the V_O + 2F defect close to the a-SiO2/1L-MoS2 interface (1.8 Å into the amorphous SiO2 from interface 1) was studied in HSE06+D3(BJ) (remark: one site in one model; includes a wider rearrangement of the stack; not checked against measurements), where its binding energy (positive if bound) relative to 2 separate atoms of interstitial F 6.9 Å into the amorphous SiO2 (Fermi level at the VBM of monolayer MoS2) equals 7.99 eV.